DFT results

PBEsol run on tetragonal Sr4PBiO [I4mm] finished: c33 = 77.69 GPa, c44 = 25.12 GPa, Poisson's ratio (Voigt–Reuss–Hill average) = 0.237, vL (polycrystal) = 4.049 km/s, S-wave velocity of the polycrystalline material = 2.379 km/s, elastic Debye temperature θD = 256.5 K